Computed values

Compound; Symmetry; Case; Functional; Bond length d of the most stretched Al–Al pair at a tensile strain of 0% [Å]; Bond length d of the most stretched Al–Al pair at a tensile strain of 1% [Å]; Bond length d of the most stretched Al–Al pair at a tensile strain of 2.5% [Å]; Bond length d of the most stretched Al–Al pair at a tensile strain of 5% [Å]; Bond length d of the most stretched Al–Al pair at a tensile strain of 7.5% [Å]; Bond length d of the most stretched Al–Al pair at a tensile strain of 10% [Å]
Al; Fm-3m; in tension along [210], other stresses relaxed; r2SCAN; 2.820; 2.844; 2.880; 2.943; 3.010; 3.083